Calculated properties

tetragonal RuIrCo2 (space group P4/mmm, tetragonal)
functional: PET-OMat-S (machine-learned potential)
shear modulus (Hill average): 142.1 GPa
Young's modulus (Hill average): 351.8 GPa
elastic constant C11: 347.1 GPa
elastic constant C12: 135.6 GPa
elastic constant C13: 174.0 GPa
elastic constant C33: 357.1 GPa

monoclinic TaNbMo4P6 (space group Cm, monoclinic), (100)-plane biaxial strain: -3%
functional: r²SCAN
lattice constant a: 11.48 Å
lattice constant b: 6.255 Å
lattice constant c: 5.491 Å
density: 8.093 g/cm³
mean distance to the nearest neighbour: 2.428 Å
shortest distance from Mo to its first shell of neighbours: 2.404 Å

monoclinic In2Al2GaAs5 (space group C2, monoclinic)
functional: GGA-PBE
formation energy: -0.38 eV/atom

orthorhombic ordered W0.75Mo0.25Se2 (space group Pmm2, orthorhombic), (010)-plane biaxial strain: +1.5%
functional: rev-vdW-DF2
lattice constant a: 3.352 Å
lattice constant b: 12.98 Å
lattice constant c: 5.807 Å
density: 8.404 g/cm³
mean distance to the nearest neighbour: 2.553 Å
shortest distance from Se to its first shell of neighbours: 2.548 Å

LaMnAu2 (space group P4/mmm), +2% biaxial strain in the (001) plane, other dimensions held
functional: revPBE
magnetic moment: 1.03 μB/atom

CuAu-ordered GaAlN2 (space group P-4m2), -1.5% biaxial strain in the (110) plane, other dimensions held
functional: GGA-PBE
remark: without LO-TO splitting
highest zone-center phonon: 694 cm-1

trigonal CoZn5O6 (space group P3m1, trigonal), (0001)-plane biaxial strain: -1%
functional: GGA-PBEsol
theoretical band gap: 0.00 eV

rhombohedral LiBiSn2O6 (space group R3, rhombohedral)
functional: GGA-PBE
hole mass (harmonic mean over directions): 1.698 m_e

cubic SrLa (space group Pm-3m, cubic)
functional: MS2
remark: doubtful: it includes the strain energy of another functional's geometry
formation energy: 0.26 eV/atom

trigonal In2GaAlN4 (space group P3m1, trigonal), (0001)-plane biaxial strain: -0.8%
functional: HSE06@PBE
theoretical band gap: 1.49 eV

half-Heusler LuAuSn
functional: PBE+SOC
theoretical band gap: 0.00 eV

rhombohedral FeNi2TeO6 (space group R3, rhombohedral), (0001)-plane biaxial strain: +1%
functional: PET-OMat-S (machine-learned potential)
remark: not the ground state
energy relative to the unstrained cell: 2.115 meV/atom
mean in-plane stress, positive in tension: 3.018 GPa

hexagonal Lu8Te (space group P-62m, hexagonal), ε_[11-20] = -2%, uniaxial
functional: r²SCAN
density of states within about 0.2 eV of the Fermi level: 0.835 states/eV per atom
energy relative to the unstrained cell: 3.182 meV/atom
uniaxial stress, positive in tension: -1.809 GPa

Ruddlesden-Popper Ba2PbO4 (space group I4/mmm)
functional: GGA-PBE
elastic constant C33: 169.5 GPa
elastic constant C44: 37.05 GPa
Poisson's ratio (Hill average): 0.285
longitudinal speed of sound in a polycrystal: 4.501 km/s
transverse speed of sound in a polycrystal: 2.470 km/s
elastic Debye temperature: 310.0 K

trigonal TaMoS2Se2 (space group P3m1, trigonal)
functional: PBE+D3(BJ)
lattice constant a: 3.290 Å
lattice constant c: 12.35 Å
density: 7.157 g/cm³
mean distance to the nearest neighbour: 2.476 Å
shortest distance from Se to its first shell of neighbours: 2.539 Å
longest distance from Se to its first shell of neighbours: 2.583 Å

trigonal HfGeCSi (space group P3m1, trigonal)
functional: GGA-PBEsol
formation energy: -0.10 eV/atom